First-principles data

DFT-r2SCAN gives an In atom (bonded to 6 O at 2.05 to 2.25 Å) in amorphous InGaZnO4 cooled from the melt at 270 K/ps (sample 8, generated by quenching, no defect introduced) (remark: such values missed their lab check, which had only other elements; a learned potential made the glass) a ¹¹⁵In NQCC (C_Q) of 218 MHz and a quadrupolar asymmetry parameter ηQ of 0.56.